First-principles data

When V_As in indium arsenide (InAs) (charge +1) is calculated with DFT (PBEsol) (remark: a lower structure may have been missed; this charge state may not be the stable one), the indium–vacancy separation for the 2 closest indium atoms is 2.15 Å and the d(vac–In) for the 3rd–4th nearest In atoms is 3.11 Å.